First-principles data

Q: What does r2SCAN give for Li2VNbO6 (R-3)?
A: The elastic stiffness coefficient c33 is 308.5 GPa, the elastic stiffness coefficient c44 is 117.8 GPa, the ν (Hill average) is 0.212, the longitudinal wave speed c_L in a polycrystal is 8.421 km/s, the polycrystalline transverse sound velocity is 5.093 km/s and the elastic-constant Debye temperature T_D is 782.5 K.

Task: estimate the LDA result for Al2PAs (P-4m2).
Answer: elastic stiffness coefficient c33 121.8 GPa, elastic stiffness coefficient c44 57.24 GPa, ν (Hill average) 0.274, calculated Vickers hardness (empirical relation) 6.670 GPa, longitudinal wave speed c_L in a polycrystal 6.730 km/s and polycrystalline transverse sound velocity 3.757 km/s

Task: estimate the PBE result for InAlN2 (P3m1).
Answer: elastic stiffness coefficient c33 297.0 GPa, elastic stiffness coefficient c44 59.79 GPa, ν (Hill average) 0.293, calculated Vickers hardness (empirical relation) 10.87 GPa, longitudinal wave speed c_L in a polycrystal 6.806 km/s and polycrystalline transverse sound velocity 3.680 km/s

Task: estimate the PBEsol result for ordered Cd0.25Zn0.75Se (P3m1).
Answer: elastic stiffness coefficient c33 116.5 GPa, elastic stiffness coefficient c44 19.55 GPa, ν (Hill average) 0.328, longitudinal wave speed c_L in a polycrystal 4.103 km/s, polycrystalline transverse sound velocity 2.076 km/s and elastic-constant Debye temperature T_D 241.1 K

Q: What does PBE+D3(BJ) give for NbSSe (P63mc)?
A: The elastic stiffness coefficient c33 is 65.56 GPa, the elastic stiffness coefficient c44 is 5.38 GPa and the ν (Hill average) is 0.312.

Task: estimate the PBE result for MgHgSeTe (R3m).
Answer: elastic stiffness coefficient c33 59.22 GPa, elastic stiffness coefficient c44 11.31 GPa, ν (Hill average) 0.338, longitudinal wave speed c_L in a polycrystal 3.151 km/s, polycrystalline transverse sound velocity 1.560 km/s and elastic-constant Debye temperature T_D 164.4 K

Task: estimate the AM05 result for wurtzite MgS.
Answer: elastic stiffness coefficient c33 77.34 GPa and elastic stiffness coefficient c44 18.41 GPa

Task: estimate the PBE result for W3CP2 (R32).
Answer: elastic stiffness coefficient c33 519.5 GPa and elastic stiffness coefficient c44 177.5 GPa